Computed values

1. CuAu-ordered GaAlAs<sub>2</sub> in P-4m2, #115, point defect Fe<sub>Ga</sub>, atomically ordered alloy: DD-RSH-CAM distance from the Fe atom to its nearest neighbour, As (charge 0) 2.47 Å, displacement of the Fe atom from the lattice site (charge 0) 0.01 Å, distance from the Fe atom to its nearest neighbour, As (charge -1) 2.50 Å, displacement of the Fe atom from the lattice site (charge -1) 0.01 Å